Simulation summary

Formula & System & Functional & Remark & Result \\
\hline
amorphous SiO2 with 4.1 OH per nm² & reaction O-H* + SiH2(NEt2)2 → O-SiH2(NEt2)* + HNEt2 (first ligand exchange), 1.45 nm² cell & RPBE//r2SCAN+rVV10 & r2SCAN+rVV10 missed its lab check on barriers; a higher saddle may lie on the way; one patch of a glass that a learned potential made; the by-product is still bonded & energy barrier of the reverse surface reaction, from adsorbed products 0.38 eV \\
Si(100)-(2×1) surface with every surface dimer terminated by one F per atom & etch step (*O)2(*SiF)SiF + F(g) → (*O)(*SiF)SiF2 + *O• (F• breaking the Si-O back bond, from the Si side; O inserted in two of its back bonds), 1.18 nm² cell & RPBE//r2SCAN+rVV10 & r2SCAN+rVV10 missed its lab check on barriers; a barrierless path may exist; its electronic state is in doubt; other bonds change too; semilocal DFT tends to lower or remove radicals' barriers; the saddle covers only a later part of the step; the saddle covers only part of the step & reverse barrier 1.37 eV \\
a Si dangling bond (backed by three O) near the interface of SiO2 on the polar faces of 4H-SiC & 4.6 Å into the amorphous SiO2 from interface 1, the Si face, (0001), of 4H-SiC against SiO2, total charge 0, reaction: Si-H + HCl → Si-Cl + H2 & HSE & one path at one site in one model; an end point may not be fully relaxed; the products have a lower arrangement; not checked against measurements & reverse barrier 2.28 eV; energy difference between final and initial states, E$_f$ − E$_i$ -0.66 eV \\